Simulation summary

B3 Cr2 W1 (Cmcm, no. 63) by r2SCAN (remark: doubtful: it includes the strain energy of another functional's geometry) -> ΔE relative to the Amm2 configuration -3.770 meV per atom
ScTlMo2O8 (P-3m1), -2.4% uniaxial strain along [0001] by PBEsol -> theoretical energy gap 3.27 eV
Ag1 In2 Li1 (F4̄3m, no. 216) by revPBE -> electronic DOS in a window of about ±0.2 eV centered on the Fermi energy 0.296 states/eV per atom, average Fermi velocity 10.62 10⁵ m/s
ordered Ta₀.₂₅Nb₀.₇₅O₂ (Cmmm, no. 65), +1.8% shear deformation between [010] and [100] by PBEsol -> strain energy per atom 0.500 meV per atom, shear component of the stress tensor 0.795 GPa
C3 Hf1 N6 Sr1 (R3, no. 146), +1.5% shear deformation between [0001] and [11̄00] by PET-OMAD-S (machine-learned potential) -> strain energy per atom 0.260 meV per atom, shear component of the stress tensor 0.354 GPa
Cr2HfCN2 (I4/mmm) by SevenNet-l3i5 (machine-learned potential) (remark: not the ground state) -> elastic stiffness coefficient c44 107.5 GPa, Poisson's ratio from the Hill-averaged bulk and shear moduli 0.288, polycrystalline longitudinal sound velocity 7.225 km/s, shear sound speed (polycrystalline) 3.940 km/s, Debye temperature derived from elastic moduli 602.1 K
Cd1 S1 Se1 Zn1 (P3m1, no. 156) by r2SCAN -> atomic volume 24.0 Å³ per atom
ordered GaTe₀.₅Se₀.₅ (Cm, no. 8) by PET-OMat-S+D3(BJ) (machine-learned potential) -> lowest optical-branch frequency at the BZ center (negative for an imaginary mode) 43.86 cm⁻¹